Calculated properties

InZn₃Rh₄ (space group #166); r²SCAN; colour parameter L* 77; color coordinate a* -3; b* coordinate in CIELAB colour space 0.00; metric chroma C*_ab 3
PtCrV₆ (space group #38); r²SCAN (remark: metallic, and in good metals electrons carry most of the heat); bulk-to-shear modulus ratio 2.36; longitudinal acoustic velocity 5.68 km/s; sound velocity v_T (shear mode) 2.96 km/s; mean sound velocity v_m 3.31 km/s; Θ_D 416 K; minimum lattice contribution to the thermal conductivity 1.2 W m-1 K-1
Au5Sn (space group R32); r²SCAN; interband imaginary permittivity ε″ at 0.5 eV 79; interband imaginary permittivity ε″ at 0.75 eV 59; interband imaginary permittivity ε″ at 1 eV 49; interband imaginary permittivity ε″ at 1.25 eV 39; interband imaginary permittivity ε″ at 1.5 eV 27; interband imaginary permittivity ε″ at 2 eV 13
ZnCaSr (space group #129); r²SCAN; Sr-site V_zz -0.84 ×10²¹ V/m²; Sr quadrupolar asymmetry parameter η_Q 0.00; magnitude of the Sr quadrupole coupling constant 6.21 MHz; highest Sr NQR frequency 1.04 MHz; Ca-site V_zz 0.80 ×10²¹ V/m²; Ca quadrupolar asymmetry parameter η_Q 0.00
TiAc₂P₂N₆ (space group #166); HSE; computed E_g 2.11 eV
EuLaTe₄ (space group #99); r²SCAN+rVV10; plasma energy ħω_p 4.09 eV; RMS Fermi velocity 5.41 ×10⁵ m/s; resistivity–mean free path product (ρλ) 24.3 ×10⁻¹⁶ Ω m²; minimum plasma frequency 0.70 eV; highest plasma frequency ω_p in any direction 4.98 eV; resistivity × MFP along the best axis 16.8 ×10⁻¹⁶ Ω m²
Au₂AgCu₂ (space group #127); r²SCAN; atomic volume 15.6 Å³/atom
C₃H₂₀Cl₂N₂O₅Pt (space group #2); r²SCAN+rVV10; carbon 2p occupation number per atom 3.1; occupied C 2p band centre relative to the VBM -5.02 eV; oxygen 2p occupation number per atom 5.0; occupied O 2p band centre relative to the VBM -3.51 eV; chlorine 3p occupation number per atom 5.4; occupied Cl 3p band centre relative to the VBM -2.19 eV
Sr4PdBi8 (space group Pmm2); r²SCAN+rVV10; ⟨q_Bader⟩(Sr) 1.37 e; ⟨q_Bader⟩(Pd) -0.69 e; ⟨q_Bader⟩(Bi) -0.60 e
Heusler Ni2TiGa (space group Fm-3m); r²SCAN; Ni 3d PDOS at E_F (states/eV/Ni atom) 0.81; Ti 3d PDOS at E_F (states/eV/Ti atom) 1.17; Ga 4s PDOS at E_F (states/eV/Ga atom) 0.026; Ga 4p PDOS at E_F (states/eV/Ga atom) 0.35
Mo₂YKO₈ (space group #60); r²SCAN; atomic volume 15.5 Å³/atom
AuAgBa₂ (space group #11); r²SCAN; reflectance at 450 nm 35 %; reflectance at 550 nm 54 %; reflectance at 633 nm 57 %; reflectance at 650 nm 58 %